| compound | case | functional | remark | isotropic part of the ¹H hyperfine tensor [MHz] | ¹H hyperfine coupling tensor principal component (smallest in magnitude) [MHz] | ¹H A-tensor principal value (middle by absolute value) [MHz] | largest-magnitude eigenvalue of the ¹H hyperfine matrix [MHz] |
|---|---|---|---|---|---|---|---|
| a-InGaZnO4 (cooling rate 3 K/ps) | H atom (neighbours Zn at 1.65 Å (which has 3 O), Zn at 1.95 Å (5 O); nearest O at 2.69 and 2.78 Å) at an O vacancy holding one H (charge 0; as H on metal; the missing O was bonded to 1 In, 1 Ga and 1 Zn; nearest metals Ga at 2.0 Å, In at 2.0 Å, Zn at 2.1 Å, Zn at 2.8 Å and Ga at 3.0 Å) | HSE06 on r2SCAN geometries | not checked against measurements; a learned potential made the glass; it may ionize in a larger cell; this form is never the stable one in HSE06 | 135 | 132 | 132 | 141 |